Simulation summary

crystal & space group & case & method & remark & formation energy per atom [eV per atom] \\
\hline
In$_2$O & - & 2D slab & rev-vdW-DF2 & - & -0.70 \\
ordered Sr$_{0.5}$Ca$_{0.5}$AgP & P$\bar{3}$m1, trigonal & - & MS2 & doubtful: it includes the strain energy of another functional's geometry & -0.74 \\
Ba$_2$PtCuBiSb & P3m1, trigonal & superlattice with a 2 + 2 repeat & PET-MAD-S 1.6 (machine-learned potential) & - & -0.89 \\
MgZnC & P4/mmm, tetragonal & superlattice with a 4 + 4 repeat & PET-OMat-S (machine-learned potential) & - & 0.46 \\